Simulation summary

HISS run on N_O in low-density a-InGaZnO4 (4.75 g/cm³), at an O site with original In–O bond lengths of 2.11, 2.14 and 2.26 Å (remark: a learned potential made the glass; not checked against measurements, and a related check on crystals missed; one site in one model) finished: transition level (−/+) below E_c = 1.13 eV, transition level (−/+) above E_v = 2.51 eV